Crystal	System	Method	Shortest interfacial Mo–Mo bond (adsorbate–surface) [Å]	Shortest Cl-Mo bond length between adsorbate and surface [Å]	Shortest O-Mo bond length between adsorbate and surface [Å]
MoOCl4 adsorbate on the clean (110) surface of molybdenum	coverage 0.89 per nm², reacted: split into MoOCl (on Mo) and 3 × Cl (on Mo), 3 Mo-Cl bonds opened	r2SCAN+rVV10	2.37	2.49	2.11